First-principles data

Calculations on ZrSn2S5Se (P3m1, #156) with HSE06+D3(BJ) yield a computed smallest direct gap of 1.866 eV.

With r2SCAN+D3(BJ)-ATM, we obtain for CsRbLi2Zn2O4 (C222) (+2% uniaxial strain along [001]) a computed smallest direct gap of 3.064 eV.

Calculations on Ba2SnOS3 (Immm, #71) with DD-PBE0 yield a computed smallest direct gap of 1.791 eV.

With r²SCAN, we obtain for In3Al2P3As2 (Imm2, #44) ((001)-plane biaxial strain: +2%, cell clamped out of plane) a computed smallest direct gap of 1.100 eV.